CaRhSi(100) slab (space group P4/nmm, #129), 6.1 Å slab; PBEsol; WF: 3.5 eV
YAuSi(112̄0) slab (space group P6₃mc, #186), 8.5 Å slab; optB88-vdW; WF: 3.7 eV
LaC₈(101̄1) slab (space group P6/mmm, #191), 12.7 Å slab; HSE06; WF: 1.8 eV
Ba₂ScO₄(100) slab (space group I4/mmm, #139), 8.3 Å slab; r²SCAN; WF: 4.5 eV
BaPt2GeBi (space group P21/m), (100) surface, 14.3 Å film; HSE06; WF: 3.6 eV
MgAgCu(001) slab (space group P4/nmm, #129), 10.0 Å slab; LDA; WF: 4.5 eV
Y₂Ag₂Sn(100) slab (space group P4/mbm, #127), 11.4 Å slab; r²SCAN; WF: 3.2 eV
RhAsP(001) slab (space group P2₁/c, #14), 5.5 Å slab; r²SCAN; WF: 5.0 eV
YAuO₂(101̄0) slab (space group R3̄m, #166), 10.2 Å slab; r²SCAN; WF: 4.6 eV
FeCo₃Pd₃(010) slab (space group Imm2, #44), 8.9 Å slab; HSE06; WF: 4.3 eV
La₂AlSi(100) slab (space group P2₁/m, #11), 5.8 Å slab; OFR2; WF: 3.3 eV
La₃P₂(112̄0) slab (space group R3̄m, #166), 6.2 Å slab; r2SCAN+SOC; WF: 2.8 eV
IrAuSn₄(101) slab (space group P4/mmm, #123), 15.0 Å slab; r2SCAN+SOC; WF: 4.3 eV
K₂PdS₂, (100) film, approximately 9 Å thick, with Na on the outermost K sites; HSE06 (remark: doubtful: this k-mesh is coarse for a metal); WF: 3.2 eV
MnFe₂Co(110) slab (space group Pmm2, #25), 5.7 Å slab; r²SCAN; WF: 4.0 eV
Ti₂SiAsTe₂, V(Si)[0] in a sheet, 24-atom simulation cell; r²SCAN; WF: 4.7 eV